DFT results

Formula	Space group	Functional	Bulk modulus [GPa]
K4Pd2SO5	Cm	DFT (PBEsol)	47
AuMgCu2	P4/mmm	HSE06 hybrid DFT	103
CaMgZn2Al	I-4m2	DFT (PBEsol)	54
Mo6PtCu	Pm-3	EAM (force field)	225